DFT results

* V₃W (P4/mmm): r²SCAN reflectivity at 450 nm 52 %, reflectivity at 550 nm 54 %, reflectivity at 633 nm 55 %, reflectivity at 650 nm 56 %
* niobium monoboride (Pnma): r²SCAN interband ε2 at 3 eV 16, interband ε2 at 5 eV 13
* Nb₆VPd (I4/mmm): r²SCAN electronic density of states at the Fermi level N(EF) 0.87 per eV per atom
* Nb₃V₈In (P3m1): r²SCAN ΔEf -0.01 eV per atom